DFT results

Formula & Symmetry & Case & Theory & Remark & CQ(⁴⁵Sc) [MHz] \\
\hline
magnesia (MgO) & - & Sc–Al complex (Sc_{Mg}–Al_{Mg}), charge +1, spin 1/2, about C2v symmetry, nucleus: Sc with 6 O at 2.13 to 2.20 Å, part of the defect and with the most spin & PBEsol on HSE06 geometries & not checked against measurements & 2.57 \\
monoclinic ZrO2 & P21/c & N on O's site next to Sc on Zr's site, charge -1, spin 1/2, on the O site with 4 Zr at a mean 2.21 Å, about C1 symmetry, nucleus: Sc with 6 O at 2.03 to 2.26 Å and 1 N at 2.56 Å, part of the defect, 2.56 Å from the atom with the most spin & r2SCAN on HSE06 geometries & not checked against measurements; this charge is never the stable one & -13.1 \\